First-principles data

monoclinic ZrO2, Nb–vacancy defect pair (Nb_Zr–Va_O), charge -2, spin 1/2, on the O site with 4 Zr at a mean 2.21 Å, about C1 symmetry, nucleus: O with 2 Zr at 1.99 to 2.08 Å and 1 Nb at 2.32 Å, 2.32 Å from the atom with the most spin by DFT-HSE06 => isotropic ¹⁷O hyperfine coupling a -9.63 MHz, axial ¹⁷O hyperfine coupling b (A∥ = a + 2b) -1.14 MHz, quadrupole coupling eQVzz/h of ¹⁷O -0.70 MHz, field-gradient asymmetry η 0.69, net spin on the atom (in its Voronoi cell) 0.015 electrons, net s spin on the atom (in its PAW sphere) 0.001 electrons
the reaction HCOOH* → COOH* + H* on Mo(110) precovered with 2.3 (EtCp) per nm², 1.75 nm² cell by harmonic transition-state theory on RPBE//rev-vdW-DF2 (remark: the barrier may be far too high, as the path may not begin at the reactant's lowest pose) => log10 of the forward rate constant in s⁻¹ (200 °C) 7.3, log10 of the forward rate constant in s⁻¹ (300 °C) 8.4, log10 of the forward rate constant in s⁻¹ (400 °C) 9.1, log10 of the backward rate constant in s⁻¹ (300 °C, per site at unit coverages) 7.9
fully OH-capped 4H-SiC(0001) surface, one OH per topmost Si, ordered monolayer of the silanetriol C10H7F17O3Si (O-H* + R-Si(OH)3 → O-Si(OH)2R* + H2O, R = 1H,1H,2H,2H-perfluorodecyl), 3.05 molecules/nm², 1 per cell by rev-vdW-DF2 (remark: not checked against measurements; on the hexagonally stacked one of this polytype's two terraces; the silanes aren't cross-linked; the reference surface relaxed to a lower form) => reaction energy per molecule (from the uncoated surface and the gas, negative if favourable) -1.17 eV, reaction energy per area (from the uncoated surface and the gas, negative if favourable) -3.6 eV/nm²
a single Cl adatom on bare α-quartz SiO2(0001), closed by siloxane bridges by transition-state theory on r2SCAN+rVV10 (remark: this method missed its lab check on barriers; the search for paths was incomplete; the prefactor is assumed, and may be tenfold off; only a scale, as the barrier is under 3 kT) => rate per path of hopping in the second easiest direction (25 °C) 3.2e+11 s⁻¹, rate per path of hopping in the second easiest direction (100 °C) 7.3e+11 s⁻¹, rate per path of hopping in the second easiest direction (250 °C) 2e+12 s⁻¹, rate per path of hopping in the second easiest direction (400 °C) 3.8e+12 s⁻¹
amorphous Ga-Zn oxide (Ga:Zn = 1:2), Ga atom (bonded to 4 O at 1.80 to 1.88 Å) (the highest in coupling of 3 such), defect-free, quenched sample 4 by DFT-r2SCAN (remark: such values missed their lab check; a learned potential made the glass) => quadrupole coupling C_Q of ⁷¹Ga 18.0 MHz, field-gradient asymmetry η 0.45
Pca2₁ HfO2 with 6.25% Ti on the cation sites, (001) epitaxial film, biaxial strain of 0%, alloy modelled by one Hf30Ti2O64 SQS, spatially uniform switching where the spacer layers turn polar and the polar layers turn into spacers by DFT (LDA) (remark: the same calculation in r2SCAN+rVV10 missed its lab check; real films switch at far lower fields) => intrinsic coercive field from the path's steepest slope (forward) 25.9 MV/cm, intrinsic coercive field from the path's steepest slope (backward) 23.7 MV/cm
corundum (Al2O3), Cl–vacancy defect pair (Cl_O–Va_Al), ground-state configuration in each charge state by DFT-r2SCAN (remark: the supercell may bias an open shell's anisotropy; not checked against measurements) => lowest principal value of the elastic dipole (positive if it expands the crystal) (charge -1, Fermi level at the valence band top) 9.0 eV, middle principal value of the elastic dipole (positive if it expands the crystal) (charge -1, Fermi level at the valence band top) 12.2 eV, highest principal value of the elastic dipole (positive if it expands the crystal) (charge -1, Fermi level at the valence band top) 22.5 eV
ferroelectric orthorhombic HfO2, La–Ta defect pair (La_Hf–Ta_Hf), charge +1, spin 1/2, about C1 symmetry, nucleus: Hf with 7 O at 2.03 to 2.28 Å, 4.0 Å from the atom with the most spin by r2SCAN on HSE06 geometries (remark: a lower, rearranged state exists; the electron may be partly the host's own) => net spin on the atom (in its Voronoi cell) 0.006 electrons
wet-chemical oxidation of the Ge–Ge bond in the germanium model Ge(GeH3)2(OH)-GeH3 with aqueous H2SO5 as the oxidant, 3 additional explicit water molecules, 1 M preassociated etchant, single-step oxidation by B3LYP-D4/C-PCM (remark: this method missed its lab check; B3LYP-D4 and ωB97M-V disagree, so the saddle may be misplaced; ωB97M-V's barriers for Ge and SiGe are far above those from measured etch rates) => Gibbs energy rise at 25 °C (between the two points that set ωB97M-V's barrier) 69.7 kJ/mol
cyclo[CH2CHCHCHCHCH] on Ru(0001) with Cl precoverage 5.9 atoms nm⁻², surface cell area 1.02 nm² by rev-vdW-DF2 => net Bader charge on the adsorbate -0.17 e, work function change on adsorption -0.22 eV, highest harmonic wavenumber of the adsorbate 3100 cm-1
Ge(111):H (1 H per top Ge), etch step (*Ge)GeF3 + HF(g) + NH3(g) → *GeH + GeF4(g) + NH3(g) (HF breaking the last Ge-Ge back bond, with NH3 as the proton's relay; once the site has reacted with 2 HF), 1.25 nm² surface cell by HSE06-D3(BJ)//r2SCAN+rVV10 (remark: its k-points omit Γ, so the gap may be too wide) => computed gap of the thin slab with its surface states (before the step) 1.86 eV, highest occupied level of the slab (before the step, relative to vacuum) -5.64 eV, lowest unoccupied level of the slab (before the step, relative to vacuum) -3.78 eV
cubic Sc2O3, Sc-site Nb (Nb_Sc), Wyckoff 8a site, 6-fold coordinated by O, mean neighbour distance 2.12 Å by DFT-r2SCAN (remark: the spin is unsure) => local moment on the Nb atom (charge 0, in its PAW sphere) 1.37 μB, local moment on the Nb atom (charge -1, in its PAW sphere) 1.89 μB, local moment on the Nb atom (charge -2, in its PAW sphere) 1.46 μB
diamond cubic Si in Fd-3m, No. 227, Sn–Te defect pair (Sn_Si–Te_Si), spin-polarized, total moment 0 μB at charge state +2 and 1 μB at charge state +1 by DFT-HSE06 => mass-weighted displacement ΔQ between the charge states (+2/+1) 0.82 amu^½ Å, largest displacement of an atom between the charge states (+2/+1) 0.05 Å
HfSiO4 in I41/amd, No. 141, La–Y defect pair (La_Hf–Y_Hf), charge 0, spin 1, about C1 symmetry, nucleus: O with 1 Si at 1.65 Å and 1 Hf at 2.09 Å, with the most spin by r2SCAN on HSE06 geometries (remark: the defect's images may have set the spin's place; in a test radical the isotropic part was over 25% off the all-electron value) => isotropic ¹⁷O hyperfine coupling a -38.8 MHz, axial ¹⁷O hyperfine coupling b (A∥ = a + 2b) -40.7 MHz
gas-phase protolysis Ti(N(CH3)2)2Cl2 + HCOOH → Ti(N(CH3)2)2(HCOO)Cl + HCl by r2SCAN-D4//ωB97X-D3(BJ) (remark: the same calculation in ωB97M-V missed its lab check on transition metals' reaction enthalpies) => reaction enthalpy at 298 K 12.3 kJ/mol
a-Ga-Zn-O (cation ratio Ga:Zn = 2:1), O atom (bonded to 2 Ga and 1 Zn; 3.77 Å from the defect) at interstitial H (charge -1; as a hydroxyl; nearest metals Zn at 2.3 Å, Ga at 2.4 Å, Ga at 2.5 Å, Zn at 2.6 Å and Ga at 3.3 Å) by LAK on r2SCAN geometries (remark: such values missed their lab check; a learned potential made the glass; it may ionize in a larger cell; metals trap two of the electrons) => quadrupole coupling C_Q of ¹⁷O 4.75 MHz